The reaction [CH3S]* + Ru(tmm)(CO)3 → [CH3S]Ru(tmm)(CO)2* + CO (Ru(tmm)(CO)3 = tricarbonyl(trimethylenemethane)ruthenium) at a full inhibitor layer of methanethiol (bound by MeSH → CH3S* + ½ H2; 6.3 per nm²), less one molecule per cell, on bare (0001) face of ruthenium (1.57 nm² periodic slab model) was studied in optB88-vdW//r2SCAN+rVV10 (remark: not checked against measurements; a spectator ligand has slipped on or left its metal; the separated products may be too high), where its reaction energy (from the separated reactants to the separated products) equals 0.67 eV.

The reaction O-H* + Hf(MeCp)2Me2 → O-Hf(MeCp)2Me* + CH4 (Hf(MeCp)2Me2 = dimethylbis(methylcyclopentadienyl)hafnium) at a full inhibitor layer of acetic acid (bound by AcOH + OH* → C2H3O2* + H2O; 3.4 per nm²), less one molecule per cell, on a-SiO2 with an OH site density of 4.1 sites/nm² (1.45 nm² periodic slab model) was studied in rev-vdW-DF2//r2SCAN+rVV10 (remark: not checked against measurements; one patch of a glass that a learned potential made; the separated products may be too high; the slab has a lower form), where its reaction energy (from the separated reactants to the separated products) equals -2.01 eV.

Within rev-vdW-DF2, the reaction CCCC* → 2 C2* on Mo(110) (remark: not checked against measurements) is found to have a reaction energy (each species adsorbed separately) of -0.94 eV.

Rh(CH2CHCH2)(CO)2* → Rh(CH2CHCH)(CO)2* + H* on Rh(111) was studied in rev-vdW-DF2 (remark: this method puts whole depositions too far uphill), where its reaction energy (each species adsorbed separately) equals -0.18 eV.